Computed values

Task: estimate the transition-state theory on r2SCAN+rVV10 (no better than guessing on published processes) result for the initial uptake of (1-ethyl-1,4-cyclohexadiene)(ethylbenzene)ruthenium after the inhibitor aniline (100 Pa; a full layer wherever it stays) on bare Ru(0001) versus methylated amorphous SiO2 (a model of SiOCH), with 2.8 Si-CH3 and 1.4 OH per nm² (precursor at 10 Pa) (remark: this method missed its lab check on sticking probabilities; first steps on ideal surfaces, not a film's selectivity; one patch of a glass that a learned potential made; the limits are for a further step that takes 1 s or no time; the slab may have a lower form; this approach missed its lab check on selectivity; uptake on Ru(0001) is rough; uptake on SiOCH is rough).
Answer: lower limit of log10 of the uptake-rate ratio Ru(0001)/SiOCH at 150 °C 2.8, lower limit of log10 of the uptake-rate ratio Ru(0001)/SiOCH at 250 °C 2.7, lower limit of log10 of the uptake-rate ratio Ru(0001)/SiOCH at 350 °C 2.6, upper limit of the common logarithm of the uptake rate on Ru(0001) divided by that on SiOCH, 150 °C 4.8, upper limit of the common logarithm of the uptake rate on Ru(0001) divided by that on SiOCH, 250 °C 6.8 and upper limit of the common logarithm of the uptake rate on Ru(0001) divided by that on SiOCH, 350 °C 7.4